Calculated properties

With DFT (r2SCAN), we obtain for Au4Ga2La3 [#12] a Bader volume averaged over La sites of 21.9 Å3, a Bader volume averaged over Au sites of 27.3 Å3 and a Bader volume averaged over Ga sites of 19.0 Å3.